Q: What does DFT-PBE give for CsOsSn4 [I4/mcm]?
A: The density is 6.72 g/cm³, the cohesive energy is 3.64 eV/atom and the states at Fermi level is 1.02 per eV per atom.

Task: estimate the DFT (r2SCAN) result for MgNiF6 [R-3].
Answer: density 3.73 g/cm³, energy above competing phases -83 meV/atom and cohesive energy 3.96 eV/atom

Task: estimate the DFT (r2SCAN) result for Ru2P [Pnma].
Answer: density 9.82 g/cm³, energy above competing phases 21 meV/atom, cohesive energy 5.77 eV/atom and states at Fermi level 0.67 per eV per atom
In the lab, Ru2P (Pnma) shows a density of 9.855 g/cm³ (x-ray).

Q: What does DFT (r2SCAN) give for AcAlSi [P-6m2]?
A: The density is 6.20 g/cm³, the energy above competing phases is -41 meV/atom, the cohesive energy is 4.58 eV/atom and the states at Fermi level is 0.21 per eV per atom.

Q: What does r²SCAN+rVV10 give for Cs2YbI2F2 [I4/mmm]?
A: The density is 5.58 g/cm³, the energy above competing phases is 184 meV/atom and the cohesive energy is 3.80 eV/atom.

Task: estimate the r²SCAN+rVV10 result for Sr3Sc2O5Cl2 [I4/mmm].
Answer: density 4.25 g/cm³, energy above competing phases -2 meV/atom and cohesive energy 6.03 eV/atom

Q: What does DFT (r2SCAN) give for LaAgTiO4 [P4/nmm]?
A: The density is 6.37 g/cm³ and the cohesive energy is 6.07 eV/atom.

Task: estimate the DFT (r2SCAN) result for LaIrZnGeSb [P4/nmm].
Answer: density 9.14 g/cm³, cohesive energy 4.54 eV/atom and states at Fermi level 0.333 per eV per atom

Task: estimate the DFT (r2SCAN) result for Na2BeF4 (disodium tetrafluoroberyllate) [Fddd].
Answer: density 2.64 g/cm³ and cohesive energy 4.60 eV/atom
When Na2BeF4 (orthorhombic, Pnma) is measured, the density is 2.47 g/cm³ (298 K).

Q: What does DFT (r2SCAN) give for ZrIr4PtAl2 [P4/mmm]?
A: The density is 15.73 g/cm³, the energy above competing phases is 57 meV/atom, the cohesive energy is 6.80 eV/atom and the states at Fermi level is 0.59 per eV per atom.

Task: estimate the r²SCAN+rVV10 result for Rb3Au3Sb2 [R-3m].
Answer: density 7.02 g/cm³, energy above competing phases -35 meV/atom and cohesive energy 2.95 eV/atom

Task: estimate the DFT (r2SCAN) result for RbAl(HPO3)2 [P-3m1].
Answer: density 2.72 g/cm³, energy above competing phases 32 meV/atom and cohesive energy 4.90 eV/atom